DFT results

At the DD-PBE0 on HSE06 geometries level, La on Zr's site in monoclinic ZrO2 (P21/c) (charge 0, spin 1/2, about C1 symmetry, nucleus: Zr with 7 O at 2.03 to 2.47 Å, 2.05 Å from the atom with the most spin) (remark: a lower, rearranged state exists; the isotropic part lacks core polarization) shows a ⁹¹Zr dipolar hyperfine term T (A∥ = a_iso + 2T) of 0.80 MHz.

According to HSE06, an interstitial nitrogen atom in ordered Hf0.5Zr0.5O2 (Pc, monoclinic) (polar orthorhombic phase, Hf and Zr in alternate (001) planes, charge 0, spin 1/2, about C1 symmetry, nucleus: Zr with 7 O at 2.03 to 2.27 Å, 4.58 Å from the atom with the most spin) (remark: the isotropic part lacks core polarization) has a ⁹¹Zr dipolar hyperfine term T (A∥ = a_iso + 2T) of -0.65 MHz.

At the HSE06 level, a defect pair of zirconium at the silicon position and a vacancy on the oxygen sublattice in alpha-quartz silica (P3221, trigonal) (charge +1, spin 1/2, about C1 symmetry, nucleus: Zr with 3 O at 1.89 Å, part of the defect, 3.03 Å from the atom with the most spin) (remark: this charge is never the stable one; the isotropic part lacks core polarization) shows a ⁹¹Zr dipolar hyperfine term T (A∥ = a_iso + 2T) of -24.2 MHz.

According to DD-PBE0 on HSE06 geometries, an interstitial zirconium atom in silicon (charge 0, spin 1, about C3v symmetry, nucleus: Zr with 10 Si at 2.48 to 2.83 Å, part of the defect and with the most spin) (remark: hardly checked against measurements for such a metal; the ground state is unsure; not fully relaxed; the orbital term is left out, and may be large; the isotropic part lacks core polarization) has a ⁹¹Zr dipolar hyperfine term T (A∥ = a_iso + 2T) of 2.78 MHz.